Computed values

Q: What does hybrid DFT (HSE06) give for the cobalt (0001) surface (P6/mmm, no. 191) (11.2 Å film) (remark: doubtful: it includes the strain energy of another functional's geometry)?
A: The surface energy is 1.32 J/m².
Experiment gives Co (Fm-3m) a mean surface energy of 2.282 J/m² (high temperature, near melting point).

Task: estimate the PET-OMat-S (machine-learned potential) result for the plutonium diantimonide (110) surface (Cmce, no. 64) (8.6 Å film).
Answer: surface energy 0.50 J/m²

Task: estimate the hybrid DFT (HSE06) result for the Y2Mg6Ca (10-10) surface (P6/mmm, no. 191) (15.6 Å film) (remark: doubtful: it includes the strain energy of another functional's geometry).
Answer: surface energy 0.92 J/m²

Task: estimate the PET-OMat-S (machine-learned potential) result for the (110) surface of Zr4N (Cmce) (11.1 Å film).
Answer: surface energy 1.92 J/m²

Q: What does hybrid DFT (HSE06) give for the AgMg3Ca2 (10-10) surface (P63/mmc, no. 194) (15.8 Å film) (remark: doubtful: it includes the strain energy of another functional's geometry)?
A: The surface energy is 0.67 J/m².

Task: estimate the DFT (r2SCAN) result for the (001) surface of CsMoO3 (P21/m) (14.2 Å film).
Answer: surface energy 0.10 J/m²

Q: What does DFT (PBEsol) give for the Ni3Mn (100) surface (I4/mmm, no. 139) (5.2 Å film) (remark: not the ground state)?
A: The surface energy is 2.55 J/m².

Q: What does DFT (r2SCAN) give for the Ti4SiC2S (11-20) surface (P-6m2, no. 187) (4.6 Å film)?
A: The surface energy is 2.35 J/m².

Q: What does DFT (r2SCAN) give for the NbTiC (11-20) surface (R3m, no. 160) (6.2 Å film)?
A: The surface energy is 3.13 J/m².

Q: What does vdW-DF-cx give for the PtIr5 (100) surface (Cmmm, no. 65) (3.8 Å film) (remark: doubtful: it includes the strain energy of another functional's geometry)?
A: The surface energy is 3.52 J/m².

Task: estimate the mBEEF result for the SnK2Br4 (001) surface (C2/m, no. 12) (15.7 Å film) (remark: doubtful: it includes the strain energy of another functional's geometry).
Answer: surface energy 0.15 J/m²

Q: What does hybrid DFT (HSE06) give for the (110) surface of MgScCu2 (Fm-3m) (6.7 Å film) (remark: doubtful: it includes the strain energy of another functional's geometry)?
A: The surface energy is 1.25 J/m².

Task: estimate the DFT (PBEsol) result for the copper indium sulfide (010) surface (Pna21, no. 33) (11.6 Å film).
Answer: surface energy 0.48 J/m²

Task: estimate the rMS-RPBEl result for the Zn2Au2MgSr (11-20) surface (P-3m1, no. 164) (6.7 Å film) (remark: doubtful: it includes the strain energy of another functional's geometry).
Answer: surface energy 0.89 J/m²

Q: What does MACE-MPA-0 (machine-learned potential) give for the (11-20) surface of Zr2NiP2 (P63/mmc) (7.5 Å film)?
A: The surface energy is 1.79 J/m².

Task: estimate the DFT (r2SCAN) result for the (100) surface of BeGeN2 (Pna21) (5.1 Å film).
Answer: surface energy 1.81 J/m²